{"compound": "FrIO4", "space_group": "I41/a", "method": "r2SCAN meta-GGA", "volumetric mass density [g/cm^3]": 5.01, "decomposition energy (negative if stable) [meV atom⁻¹]": 103}
{"compound": "VFe₂F₆", "space_group": "P4₂/mnm", "method": "r2SCAN+rVV10", "volumetric mass density [g/cm^3]": 4.26, "decomposition energy (negative if stable) [meV atom⁻¹]": 52, "cohesive energy [eV atom⁻¹]": 4.84}
{"compound": "InNa₅S₄", "space_group": "I222", "method": "r2SCAN meta-GGA", "volumetric mass density [g/cm^3]": 2.39, "cohesive energy [eV atom⁻¹]": 3.15}
{"compound": "MoFe₃N₄", "space_group": "Pm-3m", "method": "r2SCAN meta-GGA", "volumetric mass density [g/cm^3]": 7.01, "decomposition energy (negative if stable) [meV atom⁻¹]": 188, "cohesive energy [eV atom⁻¹]": 4.93, "electronic density of states at the Fermi level N(E_F) [per eV per atom]": 0.43}
{"compound": "Pa3BiN", "space_group": "Pm-3m", "method": "r2SCAN meta-GGA", "volumetric mass density [g/cm^3]": 13.98, "cohesive energy [eV atom⁻¹]": 5.96, "electronic density of states at the Fermi level N(E_F) [per eV per atom]": 1.34}
{"compound": "Gd2Pd11Tl3", "space_group": "Pmmm", "method": "r2SCAN meta-GGA", "volumetric mass density [g/cm^3]": 12.45, "decomposition energy (negative if stable) [meV atom⁻¹]": 75, "cohesive energy [eV atom⁻¹]": 4.20, "electronic density of states at the Fermi level N(E_F) [per eV per atom]": 0.21}
{"compound": "IrMg", "space_group": "Pm-3m", "method": "r2SCAN meta-GGA", "volumetric mass density [g/cm^3]": 12.19, "cohesive energy [eV atom⁻¹]": 4.71, "electronic density of states at the Fermi level N(E_F) [per eV per atom]": 0.75}
{"compound": "Mn₂GeN₄", "space_group": "Fd-3m", "method": "r2SCAN meta-GGA", "volumetric mass density [g/cm^3]": 5.91, "decomposition energy (negative if stable) [meV atom⁻¹]": -13, "cohesive energy [eV atom⁻¹]": 4.63}
{"compound": "NaCoF4", "space_group": "P21/c", "method": "r2SCAN+U", "volumetric mass density [g/cm^3]": 3.50, "decomposition energy (negative if stable) [meV atom⁻¹]": -28}
{"compound": "FeMg₂Rb₄Cl₁₁", "space_group": "Amm2", "method": "r2SCAN+U+rVV10", "volumetric mass density [g/cm^3]": 2.81, "decomposition energy (negative if stable) [meV atom⁻¹]": 43}
{"compound": "CaF₂", "space_group": "P6₃/mmc", "lab value": "CaF2 (CaF2 type, Fm-3m): density = 3.18 g/cm³; CaF2 (Fm-3m): cohesive energy = 1548 kJ/mol", "method": "GGA-PBE", "volumetric mass density [g/cm^3]": 3.34, "decomposition energy (negative if stable) [meV atom⁻¹]": 207, "cohesive energy [eV atom⁻¹]": 5.12}
{"compound": "Cu₂SrO₂", "space_group": "I4₁/amd", "lab value": "density = 5.51 g/cm³ (single crystal, direct density measurement)", "method": "r2SCAN meta-GGA", "volumetric mass density [g/cm^3]": 5.62, "decomposition energy (negative if stable) [meV atom⁻¹]": 29, "cohesive energy [eV atom⁻¹]": 4.58}
{"compound": "PtBr₂", "space_group": "C2/m", "lab value": "PtBr2 (phase not stated): density = 6.65 g/cm³ (298 K)", "method": "r2SCAN+D4", "volumetric mass density [g/cm^3]": 7.13, "decomposition energy (negative if stable) [meV atom⁻¹]": 54}
{"compound": "Zn₂Ni₂Ca₁₃", "space_group": "Immm", "method": "r2SCAN meta-GGA", "volumetric mass density [g/cm^3]": 2.29, "cohesive energy [eV atom⁻¹]": 2.35, "electronic density of states at the Fermi level N(E_F) [per eV per atom]": 0.78}
{"compound": "BiRhCe", "space_group": "Pnma", "method": "r2SCAN meta-GGA", "volumetric mass density [g/cm^3]": 10.46, "decomposition energy (negative if stable) [meV atom⁻¹]": 23, "cohesive energy [eV atom⁻¹]": 4.73, "electronic density of states at the Fermi level N(E_F) [per eV per atom]": 1.00}
{"compound": "Rh₈P₃", "space_group": "Pm-3m", "method": "r2SCAN meta-GGA", "volumetric mass density [g/cm^3]": 9.46, "decomposition energy (negative if stable) [meV atom⁻¹]": 239, "cohesive energy [eV atom⁻¹]": 5.33, "electronic density of states at the Fermi level N(E_F) [per eV per atom]": 0.74}